## amorphous InGaZnO4 (cooled at 3 K/ps), Zn atom (bonded to 5 O; 2.59 Å from the defect) at interstitial H (charge -1; as a hydroxyl; nearest metals Zn at 2.3 Å, Zn at 2.6 Å, Zn at 2.6 Å, In at 2.7 Å and Zn at 2.9 Å)
DFT-r2SCAN results
remark: not checked against measurements; a learned potential made the glass; metals trap two of the electrons, and in HSE06 such forms are almost never as stable as charge +1; includes a lasting rearrangement of the glass; without the cell's charged background, about 0.2 eV higher per unit of positive charge; with the core hole its sign may differ
initial-state Zn 1s binding-energy shift (relative to its element's mean in the defect-free film): 0.09 eV
initial-state Zn 1s binding-energy shift (relative to the same atom without the defect): 0.32 eV